compound & symmetry & case & method & remark & result \\
\hline
ZnO with 4.17% cation-site Y doping compensated by 2.08% cation-site vacancies in the layered-hexagonal (h-BN-type) phase, layers held planar & - & stress-free, one quasi-random Zn45Y2O48 cell & LDA & not checked against measurements & lattice constant a 3.392 Å; lattice constant c 4.399 Å \\
CH$_3$N(CH$_3$)CH$_2$CH(ads) → CH$_3$N(CH$_3$)CHCH(ads) + H(ads) on Al-terminated NiAl(100) & - & - & optB88-vdW//rev-vdW-DF2 & the same calculation in rev-vdW-DF2 missed its lab check & activation barrier from the adsorbed reactant 0.88 eV \\
initially adsorbate-free GaAs(110) slab with Cl added at an areal density of 5.9 nm⁻² & - & recoil ejection of GaCl from the surface, kick along the outward normal to the group GaCl as a whole, which has 2 Ga-As and 1 Ga-Cl bonds to the surface and whose Ga lies 1.95 Å below the highest atom, 1.35 nm² cell at 0 K & r2SCAN molecular dynamics & not checked against measurements; may be off, as the trajectory didn't conserve energy well; the threshold for a recoil of one of its atoms alone could be quite different & threshold recoil energy 4.09 eV; ratio of the threshold recoil energy to the frozen-atom removal energy 1.27 \\
HfZrO$_4$ & Pc, no. 7 & $\mathrm{Al_{Zr}}$-$\mathrm{Al_{Zr}}$ associate, polar orthorhombic phase, Hf and Zr in alternate (001) planes, charge -1, spin 1/2, about C1 symmetry, nucleus: O with 1 Al at 2.04 Å, 1 Zr at 2.04 Å, 1 Hf at 2.14 Å and 1 O at 2.24 Å, 2.24 Å from the atom with the most spin & r2SCAN on HSE06 geometries & this charge is never the stable one & quadrupole coupling eQVzz/h of ¹⁷O -2.74 MHz; net spin on the atom (in its Voronoi cell) 0.230 electrons \\
gaseous isopropanol (iPrOH) & - & C atom (bonded to H, O and 2 C), isolated molecule & CCSD(T) with a fixed core hole on r2SCAN+rVV10 geometries & - & core-level C 1s binding-energy shift (relative to C bonded to 4 H in gaseous CH4) 1.35 eV \\
gallium and lutetium co-doped zinc blende AlN, 12.5 at.% Ga and 12.5 at.% Lu on the cation sublattice & - & stress-free, one quasi-random Al36Ga6Lu6N48 cell & r2SCAN+rVV10 & - & mean Bader charge of Al 2.49 e; mean Bader charge of Lu 1.91 e; mean Bader charge of Ga 1.61 e; mean Bader charge of N -2.31 e \\
amorphous HfO2 with 6.7 OH per nm² & - & surface O atom (bonded to 2 Hf, and to Ta of the adsorbate; 1.2 Å below the adsorbate-free surface's top heavy atom) beside the adsorbed product of the step O-H* + Ta(NMe2)5 → O-Ta(NMe2)4* + HNMe2, coverage 0.84 per nm² & HSE06 ΔSCF on r2SCAN+rVV10 geometries & its lab check passed, but had no case like this; one small patch, and a learned potential made the glass; the product may have lower forms & core-level O 1s binding energy (from the vacuum level of the adsorbate-free surface, calibrated to one measured line) 534.72 eV; core-level O 1s binding-energy shift (relative to the substrate's own line) 0.37 eV \\
(2×2) adatom and rest-atom reconstruction of bare Si(111) & - & surface Si atom (bonded to 3 Si, and to C of the adsorbate; 1.0 Å below the adsorbate-free surface's top heavy atom) beside intact adsorbed acetylacetone (enol), coverage 0.65 per nm² & r2SCAN ΔSCF on r2SCAN+rVV10 geometries & the real surface's full reconstruction is left out; at best metastable, as a reacted form is lower & core-level Si 2p3/2 binding energy (from the vacuum level of the adsorbate-free surface, calibrated to one measured line) 104.16 eV; core-level Si 2p3/2 binding-energy shift (relative to the substrate's own line) 0.09 eV; initial-state part of the Si 2p3/2 shift (relative to the substrate's own line) -0.05 eV; final-state (screening) part of the Si 2p3/2 shift (relative to the substrate's own line) 0.14 eV \\
O-vacancy complex with 2 N in place of 2 neighboring O, near the interface between amorphous Al$_2$O$_3$ and the amorphous InGaZnO$_4$ beneath it & - & 0.6 Å into the amorphous Al2O3 from interface 1 & HISS & one site in one model; involves a charge at which two N have bonded as N2 or its anion; includes a wider rearrangement of the stack; an unsure charge correction; the same calculation in HSE06 missed its lab check & transition level above valence band of amorphous InGaZnO4 (+6/0) 2.88 eV \\
second intermediate in the aqueous cleavage of the Si-H bond of SiH2(OH)-H by OH⁻ & - & 3 further explicit waters, etchant at 1 mol/L, associative path; at this point: with the bond broken and a new group on the center & B3LYP-D4/C-PCM & - & Si-H distance (bond to the leaving group) 3.501 Å \\
Si$_3$H$_8$ adsorbed on Si-terminated IrSi(011) (axes b < a < c) precovered with 7.6 Si per nm² & - & 1.57 nm² cell & rev-vdW-DF2 & - & Si-H bond length within the adsorbate 1.50 Å; Si-Si bond length within the adsorbate 2.36 Å \\
cleavage of the Sn–O bond by HCl in water for the Sn(OH)$_2$F-OSn(OH)$_3$ cluster model of SnO$_2$ & - & 3 further explicit waters, etchant at 1 mol/L, its parts already together, a path on which the metal first binds the new group & ωB97M-V/C-PCM//B3LYP-D4 & this method missed its lab check; includes the metal's uptake of water; the metal may hold too few waters; forms with a further bridge, which can be much lower, were left out & Gibbs energy of the reactant complex relative to the separated reactants (25 °C) -112.9 kJ/mol; Gibbs energy of the first transition state relative to the separated reactants (Sn-Cl forms, 25 °C) -97.4 kJ/mol; Gibbs energy of the intermediate relative to the separated reactants (with the bond whole and a new group other than water on the metal, 25 °C) -164.6 kJ/mol; Gibbs energy of the second transition state relative to the separated reactants (Sn-O breaks, 25 °C) -113.3 kJ/mol; Gibbs energy of the product complex relative to the separated reactants (25 °C) -129.4 kJ/mol \\